Q: What does r2SCAN+D3(BJ) give for GaAlB2N4 (Pmm2) (remark: doubtful)?
A: The hole mass (harmonic mean over directions) is 0.928 m_e.

Task: estimate the DFT-PBE result for bismuth antimonide (P2/c, monoclinic) (+1% biaxial strain in the (001) plane).
Answer: calculated band gap 0.0 eV